Within r2SCAN, tetragonal intermetallic MnAl (space group P4/mmm) (at a pressure of 15 GPa) (remark: doubtful: the cell isn't fully relaxed) is found to have a DOS within ~0.2 eV of EF of 0.735 states/eV per atom, a Fermi-surface average of vF of 3.556 10⁵ m/s, a spin polarization near EF of 5.49 % and a max. atomic spin moment ms of 2.509 μ_B. As measured, MnAl (τ, P4/mmm) at ambient pressure has an ordered moment of 1.94 μB (for Mn).
Within PBEsol, trigonal tantalum zirconium carbide (Ta₄Zr₂C₃) (space group P31m) is found to have a lowest ω_opt(Γ) (< 0 if imaginary) of 121.3 cm-1.
rhombohedral NbSiC₂ (space group R3m) was studied in r2SCAN, where its DOS within ~0.2 eV of EF equals 0.442 states/eV per atom and its Fermi-surface average of vF equals 3.399 10⁵ m/s.
orthorhombic intermetallic CaLaMg₄ (space group Immm) was studied in vdW-DF2, where its E_form equals -0.08 eV/atom.
tetragonal strontium magnesium hydride (SrMg₂H₆) (space group P4/mmm) (at a pressure of 16 GPa) was studied in DD-r2SCANH, where its calculated Eg equals 4.83 eV.
tetragonal barium calcium platinum nitride (BaCaPt₂N₂) (space group P4̄m2) was studied in HISS, where its calculated Eg equals 0.00 eV.
Within LAK, trigonal silver thallium tin fluoride (AgTlSnF₆) (space group P312) (remark: doubtful: it includes the strain energy of another functional's geometry) is found to have an E_form of -2.44 eV/atom.
orthorhombic lanthanum phosphide (La₂P) (space group Pnnm) was studied in r2SCAN, where its lowest ω_opt(Γ) (< 0 if imaginary) equals 39.77 cm-1.
Within PET-MAD-S 1.6+D3(BJ) (machine-learned potential), monoclinic MgCd₃S₂Te₂ (space group Cm) is found to have a lowest ω_opt(Γ) (< 0 if imaginary) of 26.74 cm-1.
tetragonal intermetallic Hf₄ZnGa (space group I422) was studied in PBEsol, where its intrinsic resistivity at 300 K equals 43.6 uOhm cm.
tetragonal intermetallic Hf₈Pd (space group I4/mmm) was studied in MACE-MPA-0 (machine-learned potential), where its single-crystal elastic constant C44 equals 45.63 GPa, its Poisson's ratio (Voigt–Reuss–Hill average) equals 0.415, its longitudinal sound speed in the polycrystalline material equals 3.281 km s⁻¹, its transverse elastic wave velocity in the polycrystal equals 1.248 km s⁻¹ and its Debye characteristic temperature from elastic data equals 151.9 K.
Within r2SCAN, cubic yttrium indium bismuth oxide (Y₆InBiO₂) (space group Fm3̄m) (under uniaxial strain of +1% in the [110] direction) (remark: without LO-TO splitting) is found to have an ω_max(Γ) of 365 cm-1.
rhombohedral intermetallic Sr₂MgAg (space group R3m) was studied in PBEsol, where its intrinsic resistivity at 300 K equals 20.2 uOhm cm.
Within PBEsol, Ca4Au2SbP (space group P2/m) (remark: without LO-TO splitting) is found to have an ω_max(Γ) of 234 cm-1.
rhombohedral potassium nitride (KN₃) (space group R3̄m) was studied in WC, where its calculated Eg (direct) equals 4.439 eV.
orthorhombic intermetallic Ca₂AgMg (space group Amm2) was studied in HSE06, where its lowest ω_opt(Γ) (< 0 if imaginary) equals 83.62 cm-1.